DFT results

According to r2SCAN, FeB-type TiB(301) surface has a specific surface energy of 3.27 J/m².